Simulation summary

ordered Ta0.5Nb0.5P (Pc, #7), (001)-plane biaxial strain: -2% by DFT-PBEsol -> lattice parameter a 4.594 Å, b-axis length 4.594 Å, lattice parameter c 6.192 Å, ρ 9.189 g/cm3, mean nearest-neighbor separation 2.493 Å, smallest first-neighbour distance of tantalum 2.492 Å